Simulation summary

Compound	System	Theory	Result
geminal-silanol-terminated α-quartz SiO2(0001) (9.7 OH nm⁻²)	etch step (*O)2SiF2 + ClF3(g) → (*O)SiF3 + *OClF2 (ClF3 breaking the Si-O back bond), 1.44 nm² surface cell	r²SCAN+rVV10	slab valence band maximum (VBM) including surface states, relative to vacuum, before reaction -8.17 eV; slab LUMO energy vs. vacuum before the reaction step -1.95 eV; change in surface-normal dipole per cell with products adsorbed vs. the pre-reaction surface (outward positive) -0.23 e Å
NH2/NH-terminated β-Si3N4(0001) (6.0 and 6.0 nm⁻², respectively)	reaction N-H* + N-Si(NH2)3* → (N)2Si(NH2)2* + NH3 (condensation; following N-H* + SiCl4 → N-SiCl3* + HCl and then N-SiCl3* + NH3 → N-SiCl2(NH2)* + HCl and then N-SiCl2(NH2)* + NH3 → N-SiCl(NH2)2* + HCl and then N-SiCl(NH2)2* + NH3 → N-Si(NH2)3* + HCl; the grafted Si is bonded to one NH of the surface), 1.50 nm² supercell	r²SCAN+rVV10	highest occupied level of the slab relative to the vacuum level after the reaction and removal of any gaseous product -4.38 eV; vacuum-aligned lowest empty level of the slab after reaction and purge of any gaseous product -0.66 eV; outward dipole moment change Δμ per cell after the reaction step, relative to the surface before it, excluding any gas-phase product -0.05 e Å